Calculated properties

## ReSSe in #2, under biaxial strain of +2% in the (001) plane
PBE+D3(BJ) results
d$_{max}$ from Se to its first coordination shell: 2.649 Å
(001) out-of-plane strain: -2.179 %

## ordered Sn$_{0.5}$Ge$_{0.5}$Se in #31
rev-vdW-DF2 results
d$_{max}$ from Se to its first coordination shell: 2.807 Å